Simulation summary

Task: estimate the r²SCAN+rVV10 result for NaIBr3 (space group P-1).
Answer: volume 32 Å^3/atom